Formula	Symmetry	Theory	Magnetization M [Bohr magnetons per atom]
PdF2-type ZnF2	-	r2SCAN meta-GGA	0.00
K2ZnI4	P2_1	r2SCAN+rVV10	0.00
Ba3Al2N4	Pnna	r2SCAN meta-GGA	0.00
O3-NaCoO2	-	r2SCAN+U	0.00
CdGeO3 ilmenite	-	rev-vdW-DF2	0.00
PdGeS	Pca21	r2SCAN meta-GGA	0.00
CaTaO3(OH)	P21	DFT (PBEsol)	0.00
ZnP2S3	P-1	r2SCAN+rVV10	0.00
In(NH3)2HF2	C2/m	HSE06+D3	0.00
wurtzite GeSi	P6_3mc	r2SCAN+rVV10	0.00
InSbSe	P-3m1	r2SCAN+rVV10	0.00
HgNbO3	I4_122	r2SCAN meta-GGA	0.00
Sc2OsZn	Fm-3m	r2SCAN meta-GGA	0.00
Hf5Se2S13	P2_1/m	HSE06+D3	0.00
HfTi2N3	Immm	r2SCAN meta-GGA	0.00
Ba2ZnTeO6	R-3m	r2SCAN meta-GGA	0.00